{"formula": "Mg5STe4", "sg": "I-4m2, No. 119", "xc": "PET-OMAD-S (machine-learned potential)", "bulk modulus B [GPa]": 38}
{"formula": "In2Ir", "sg": "C2/m, No. 12", "xc": "MACE-MPA-0 (machine-learned potential)", "bulk modulus B [GPa]": 91}